Calculated properties

compound & case & theory & remark & minimum Ir-Ir bond length between adsorbate and surface [Å] & minimum adsorbate–surface C–Ir distance [Å] & minimum adsorbate–surface O–Ir distance [Å] & maximum Ir-C bond length within the adsorbate [Å] & maximum C-O bond length within the adsorbate [Å] & maximum C-C bond length within the adsorbate [Å] \\
\hline
Ir(hfac)(CO)2 adsorbed on Ir(211) precovered with 7.7 CO per nm² & 1.82 nm² cell, hfac: hexafluoroacetylacetonate & rev-vdW-DF2 & it may split as it lands & 2.53 & 2.05 & 1.99 & 2.10 & 1.34 & 1.57 \\